The reaction O-SiMe3* + N2O → O-SiMe2(OMe)* + N2 (oxidant's insertion; following O-H* + SiMe3(NMe2) → O-SiMe3* + HNMe2; the grafted Si is bonded to one O of the surface) on low-cristobalite SiO₂(101) with 4.9 single silanol groups per square nanometre (1.63 nm² supercell) was studied in HSE06-D3(BJ)//r²SCAN+rVV10 (remark: not checked against measurements), where its Ea (relative to the adsorbed state) equals 2.93 eV, its transition state energy with respect to the isolated reactants equals 2.64 eV, its backward barrier from the adsorbed products equals 5.91 eV and its overall barrier height, largest energy difference between any state and a later, higher one, counting desorption equals 2.93 eV. The etch step F2(g) → F (on a further Si and a further Si) + F (on the site's own Si), with the surface's Si-Si parted (the first reaction of F2 near the Si-Ge back bond of (*Ge)2SiF2; once the site has reacted with 1 F2; Ge in place of three of the site's Si neighbours) on Si(100)(2×1)-F, one F atop each dimer atom (1.18 nm² supercell) was studied in RPBE//r²SCAN+rVV10 (remark: r2SCAN+rVV10 missed its lab check on barriers; another bond may react more easily; the saddle may be that of another motion), where its activation energy Ea, referenced to the adsorbed state equals 0.17 eV, its TS energy relative to separated reactants equals 0.33 eV, its backward reaction barrier equals 5.52 eV and its overall barrier (largest rise from any state to a later one) equals 0.33 eV.